DFT results

Q: What does HSE06 on r2SCAN geometries give for an O vacancy (charge +1; the missing O was bonded to 1 Ga and 3 Zn; nearest metals Ga at 1.7 Å, Zn at 1.8 Å, Zn at 2.8 Å, Zn at 2.8 Å and Zn at 3.1 Å) in amorphous Ga-Zn oxide (Ga:Zn = 1:5) (remark: not checked against measurements; a learned potential made the glass; this form is never the stable one in HSE06)?
A: The RMS field spread σB of the whole In, Ga and H EPR hyperfine pattern about its center of gravity is 57.7 mT, the square root of the second central moment of the full EPR spectrum due to In, Ga and H hyperfine interactions without the nucleus contributing most is 0.3 mT and the spin PR (fraction of the ~150-atom supercell) is 0.047.

Q: What does DD-PBE0 give for an O vacancy in amorphous In-Ga-Zn oxide (In:Ga:Zn = 1:2:1) (171-atom sample no. 4, Fermi level at the conduction band minimum, against ½O2) (remark: a learned potential made the glass; not checked against measurements; corrected for the glass's own relaxation)?
A: The E_f + Em (lowest formation energy, long-range migration barrier), q = +2 is 4.86 eV.

Task: estimate the binary-encounter-Bethe (BEB) theory on Hartree-Fock orbitals with an ωB97M-V threshold result for gaseous MoClBr3 (name: tribromochloromolybdenum) (remark: not checked against measurements; Hartree-Fock's electronic state may differ from DFT's).
Answer: electron-impact ionisation rate coefficient for Maxwellian electrons at kT = 2 eV 4.9e-16 m³/s, electron-impact ionisation rate coefficient for Maxwellian electrons at kT = 3 eV 4e-15 m³/s, electron-impact ionisation rate coefficient for Maxwellian electrons at kT = 5 eV 2.6e-14 m³/s and electron-impact ionisation rate coefficient for Maxwellian electrons at kT = 10 eV 1.4e-13 m³/s

Q: What does RPBE ΔSCF on r2SCAN+rVV10 geometries give for a C atom (bonded to 2 H, C and Si) of intact adsorbed Si(nPr)Cl3 on bare Ru(0001) surface (adsorbate coverage of 0.99 per nm²) (remark: not checked against measurements; at best metastable, as a reacted form is lower)?
A: The core-level C 1s binding-energy shift (relative to C bonded to 2 H, C and Si in gaseous Si(nPr)Cl3, after adding the adsorbate-free surface's work function) is -1.12 eV.

Task: estimate the B2GP-PLYP-D3(BJ)//ωB97X-D3(BJ) result for the capture of a free electron by vapor-phase WO(OH) with dissociation to WO⁻ + OH (remark: not checked against measurements).
Answer: thermochemical threshold at 0 K 3.98 eV

Q: What does PBE0-D3(BJ)//ωB97X-D3(BJ) give for the gas-phase dissociative ionization e⁻ + Mo(Me-amd) → Mo⁺ + Me-amd + 2 e⁻ (Me-amd: N,N'-dimethylacetamidinato) (remark: not checked against measurements)?
A: The thermochemical threshold at 0 K is 9.75 eV.

Task: estimate the r2SCAN + Boltzmann transport with a constant relaxation time result for kingstonite (Rh₃S₄) [C2/m, #12] (r2SCAN-relaxed structure, c < a < b) (remark: this method missed its lab check on Hall coefficients for a constant mean free path; the mean Hall coefficient's sign depends on the scattering that is assumed).
Answer: direction-averaged ordinary low-field Hall coefficient RH at 295 K (negative for electrons) -1.74 ×10⁻¹⁰ m³/C

Q: What does r2SCAN give for an O atom (bonded to 3 In and 1 Zn; 3.63 Å from the defect) at interstitial H (charge -1; as H on metal; nearest metals In at 1.9 Å, Ga at 2.0 Å, Ga at 2.1 Å, Ga at 2.8 Å and Zn at 3.4 Å) in amorphous 4:2:3 indium-gallium-zinc oxide (remark: not checked against measurements; a learned potential made the glass; usually not the lowest form at this charge; without the cell's charged background, about 0.2 eV higher per unit of positive charge; with the core hole its sign may differ)?
A: The O 1s binding energy shift in the initial-state approximation, relative to the O mean in the pristine film is 0.44 eV and the O 1s binding energy shift without final-state effects, relative to the same atom in the absence of the defect is 0.03 eV.

Q: What does HSE06 (partly with r2SCAN force constants) + T-matrix and Boltzmann transport give for a vacancy on Ga's site in ZnInGaO4 [R3m] (ordered model, charge -3, no free-carrier scattering, 1e20 defects/cm³, 300 K, relaxation-time approximation) (remark: the same calculation in r2SCAN missed its lab check on dopants that give free carriers; the defect's scattering is probably a little low; the real, disordered material conducts heat much less well; a lower structure may have been missed; this charge state may not be the stable one)?
A: The frequency below which phonons contribute 50% of κL is 1.3 THz and the Λph at 50% cumulative κph is 250 nm.

Task: estimate the r2SCAN with semicore states result for a Zn atom (bonded to 4 O at 1.91 to 2.10 Å) in amorphous 5:1:6 indium-gallium-zinc oxide (pristine structure from quench run 4) (remark: such values missed their lab check; a learned potential made the glass).
Answer: ⁶⁷Zn quadrupole coupling constant (C_Q) -22.5 MHz

Q: What does a collision-limit estimate on ωB97M(2)//PBE0-D3(BJ) with Lindemann falloff give for the gas-phase reaction Sc(acac)3 → Sc(acac)2 + acac (acac: acetylacetonate) (remark: not checked against measurements)?
A: The upper bound on the rate constant as log10(k/s⁻¹), 300 °C, 100 Pa N₂ is -24.7.

Task: estimate the r2SCAN+rVV10 with HSE06 band edges result for the In_Cd defect in hexagonal cadmium monosulfide (remark: this method missed its lab check).
Answer: maximum stable charge state 1 e and lowest stable charge state 0.00 e